DFT results

According to PBEsol, AlMoTi₂ (P4₂/mmc) has a near-Fermi-level density of states (DOS, window half-width ≈ 0.2 eV) of 1.392 states/eV per atom, an arithmetic mean of the Voigt and Reuss shear moduli of 41.86 GPa, a Hill Young's modulus EH of 115.1 GPa, a C11 of 206.6 GPa, a C12 of 150.0 GPa and a C13 of 90.11 GPa.

According to vdW-DF-cx, ordered Mg₀.₇₅Zn₀.₂₅O (P4/nmm) (under biaxial strain of -2.25% in the (001) plane, other dimensions fixed) has a strain energy per atom of 12.24 meV/atom and an average in-plane stress (σxx + σyy)/2 (tensile > 0) of -9.687 GPa.

At the MACE-MPA-0 (machine-learned potential) level, CaTaNbO6 (Cm) shows an arithmetic mean of the Voigt and Reuss shear moduli of 49.21 GPa, a Hill Young's modulus EH of 125.6 GPa, a Poisson's ratio (Voigt–Reuss–Hill average) of 0.276, a polycrystalline longitudinal elastic wave velocity vl of 5.484 km s⁻¹, a shear sound speed (polycrystalline) of 3.049 km s⁻¹ and a θD from the mean sound velocity of 416.6 K.

At the PBEsol level, AlAsCa₃O₃ (P6₃/mmc) shows a hole effective mass (harmonic mean over directions) of 0.489 m_e.

At the PBEsol level, C₃SiTaV (P3m1) shows a B0 of 215 GPa.

According to HISS, C₃N₃NbTi₅ (P3m1) has a near-Fermi-level density of states (DOS, window half-width ≈ 0.4 eV) of 0.252 states/eV per atom.

According to r2SCAN+D3(BJ), Mg₆STe₅ (Pm) has a hole effective mass (harmonic mean over directions) of 0.567 m_e.

According to r2SCAN, CuO (P4₂/mmc) has a near-Fermi-level density of states (DOS, window half-width ≈ 0.2 eV) of 0.541 states/eV per atom and a mean Fermi velocity ⟨vF⟩ of 3.051 10⁵ m/s.

At the vdW-DF-C09 level, ScNiC2 (Amm2) shows an average volume per atom of 10 A^3/atom.

According to PET-OMAD-S (machine-learned potential), InPSSe₃ (P1) has a formation energy of -0.3 eV per atom.

According to r2SCAN+SOC, PbSi3CGe3 (R3m) has a formation energy of 0.3 eV per atom.

According to PBEsol, AlMoNb₂ (P4/mmm) (remark: without LO-TO splitting) has a highest phonon wavenumber at q = 0 (without LO–TO splitting) of 302 cm⁻¹.

At the PBEsol level, In4GaAs3Sb2 (R3m) (at 3 GPa) shows a lowest Γ-point phonon frequency excluding acoustic modes (imaginary reported as negative) of 23.01 cm⁻¹.

According to PBEsol, Al₂AsB₃N₄ (Imm2) has a B0 of 225 GPa.

At the r2SCAN+rVV10 level, ZrHf2SSe5 (P3m1) shows an average volume per atom of 25 A^3/atom.

According to r2SCAN, CdCu₄Zr (F-43m) has a formation energy of -0.2 eV per atom.

According to GAM, Sc4InN5 (I4/m) has an average volume per atom of 12 A^3/atom.

According to PET-OMat-S (machine-learned potential), FeI₄Li (I-4) (remark: not the ground state) has a B0 of 3 GPa.

At the PBEsol level, Ba₂NbO₆Rh (Fm-3m) (remark: without LO-TO splitting) shows a highest phonon wavenumber at q = 0 (without LO–TO splitting) of 773 cm⁻¹.

According to SOGGA, PbSSeSn (P2/m) has a lowest Γ-point phonon frequency excluding acoustic modes (imaginary reported as negative) of -39.90 cm⁻¹.

At the LDA level, CoNi₃Sc₆Zn₂ (I4mm) (remark: doubtful: it includes the strain energy of another functional's geometry) shows a formation energy of -0.5 eV per atom.

According to HSE06, Cu₃La₂Ni (Pmm2) has an average volume per atom of 21 A^3/atom.

According to HSE06, Na2HgSiTe4 (I-42m) has a lowest Γ-point phonon frequency excluding acoustic modes (imaginary reported as negative) of 28.43 cm⁻¹.

According to PBEsol, AuCuPdSn₂ (P3m1) has a ρ0λ within the basal plane of 11.36 10⁻¹⁶ Ω m², an out-of-plane (c-axis) ρλ product of 18.96 10⁻¹⁶ Ω m², a Poisson's ratio (Voigt–Reuss–Hill average) of 0.429, a polycrystalline longitudinal elastic wave velocity vl of 3.540 km s⁻¹, a shear sound speed (polycrystalline) of 1.246 km s⁻¹ and a θD from the mean sound velocity of 159.5 K.